VPt3 in Pm-3m, (211) surface / r²SCAN / γ_surf: 2.23 J m-2
KIrAs(001) in P4/nmm / r²SCAN+rVV10 / γ_surf: 0.20 J m-2
Mg2Cd3TeS4(101) in I-4m2 / r²SCAN (remark: may be polar) / γ_surf: 0.53 J m-2
InSnF3(100) in Cm / r²SCAN+rVV10 (remark: perhaps lowered by a distortion) / γ_surf: 0.29 J m-2